According to r2SCAN meta-GGA, a (111)-oriented surface of AcNi2As2 (actinium nickel arsenide) (No. 129) (spin-restricted) has a work function φ of 3.71 eV.